Calculated properties

| formula | space group | system | experiment | method | remark | work function [eV] |
|---|---|---|---|---|---|---|
| ZrTi2N2O | I4mm | (110) surface, 4.4 Å film | - | r2SCAN | - | 2.44 |
| tetragonal TiGeSb | P4/nmm | (100) surface, d$_{slab}$ = 5.5 Å | - | PBE | - | 4.25 |
| β-tin-type InSb | I-4m2 | (100) surface, 11.6 Å film | InSb (zinc blende, F-43m): work function = 4.77 eV | PBEsol | - | 4.47 |
| marcasite-type RuAs2 | Pnnm | (100) surface, 13.6 Å film | - | r2SCAN+rVV10 | - | 4.88 |
| GeBiSbTe₄ | - | neutral V_Ge defect in a sheet, periodic cell with 28 atoms | - | PBE | doubtful | 5.28 |
| W2Mo5 | C2/m | (100) surface, 4.7 Å film | - | LDA | - | 3.91 |
| FeNiB (iron nickel boride) | - | film with its surfaces parallel to the (010) planes, ~8 Å slab cut parallel to {100} of the tetragonal parent structure, with Co occupying the outermost Fe sites | - | r2SCAN | - | 4.09 |
| monoclinic CoCuTe$_{4}$ (cobalt copper telluride) | P2$_{1}$/c | (001) surface, d$_{slab}$ = 12.7 Å | - | vdW-DF | - | 4.65 |
| Cu3Ti-type Cu$_{3}$Sn | - | (100) surface, d$_{slab}$ = 8.5 Å | - | r2SCAN | - | 4.68 |
| hexagonal TiWGe (titanium tungsten germanide) | P$\bar{6}$2m | (10$\bar{1}$0) surface, d$_{slab}$ = 12.1 Å | - | PBE | - | 4.28 |
| hexagonal MoWN$_{2}$ (molybdenum tungsten nitride) | P$\bar{6}$m2 | (11$\bar{2}$0) surface, d$_{slab}$ = 5.7 Å | - | rev-vdW-DF2 | - | 4.68 |
| orthorhombic NiSi (nickel silicide) | Pmmn | (100) surface, d$_{slab}$ = 4.4 Å | NiSi (Pnma): work function = 4.82 eV | optB88-vdW | - | 4.71 |
| orthorhombic intermetallic WMo$_{2}$ | Fmmm | (100) surface, d$_{slab}$ = 7.8 Å | - | PBE | - | 4.04 |
| RuO2 | Pa-3 | (110) surface, 5.1 Å film | RuO2 (tetragonal, P42/mnm): work function = 5.2 eV | AM05 | - | 4.63 |
| HfZrTaSe$_{6}$ (hafnium zirconium tantalum selenide) | - | freestanding sheet | - | PBEsol | - | 5.01 |
| trigonal SiSSe | P3m1 | freestanding sheet, layer count 5 | - | r2SCAN+D3(BJ) | doubtful | 6.25 |
| monoclinic Co$_{2}$GeSi | P2$_{1}$ | (001) surface, d$_{slab}$ = 13.5 Å | - | LDA | - | 4.77 |
| rhombohedral Ti$_{2}$CoCuSb$_{2}$ (titanium cobalt copper antimonide) | R3m | (11$\bar{2}$0) surface, d$_{slab}$ = 8.4 Å | - | revPBE | - | 4.20 |
| rhombohedral TiPS$_{3}$ | R$\bar{3}$ | freestanding sheet, 1-layer-thick film | - | LDA | doubtful | 4.32 |
| tetragonal intermetallic CoFe$_{3}$ | P4/mmm | (110) surface, d$_{slab}$ = 5.9 Å | - | PBEsol | - | 4.90 |
| trigonal NbTiN$_{2}$ (niobium titanium nitride) | P$\bar{3}$m1 | (10$\bar{1}$0) surface, d$_{slab}$ = 7.6 Å | - | PBEsol | - | 4.04 |
| tetragonal intermetallic TiCuAl$_{4}$ | P4/nmm | (100) surface, d$_{slab}$ = 8.0 Å | - | PBE | - | 3.68 |
| Ta2WMoN4 | Cm | (010) surface, 4.6 Å film | - | BLYP | - | 2.97 |
| MgCdZn2O4 | Amm2 | (010) surface, 3.9 Å film | - | PBEsol | - | 5.68 |